First-principles data

Crystal, Symmetry, Case, Theory, Result
Li₂PdH₄, I4/mmm, biaxially strained by -3% in the (001) plane, r2SCAN meta-GGA, strain energy 6.511 meV/atom; mean in-plane normal stress in the tension-positive convention -3.224 GPa
ordered Mg₀.₅Zn₀.₅O, R-3m, "uniaxial ε_[0001] = -3%, ε_⊥ = 0", DFT-LDA, strain energy 9.319 meV/atom; stress along the uniaxial loading direction (positive for tension) -10.90 GPa
ordered Zr₀.₁₂₅Ti₀.₈₇₅N, C2/m, biaxially strained by -0.5% in the (001) plane, PET-OMat-S (machine-learned potential), strain energy 0.740 meV/atom; mean in-plane normal stress in the tension-positive convention -2.364 GPa
Sc5AlN6, C2/m, +1.5% uniaxial strain along [100], r2SCAN meta-GGA, strain energy 2.985 meV/atom; stress along the uniaxial loading direction (positive for tension) 6.124 GPa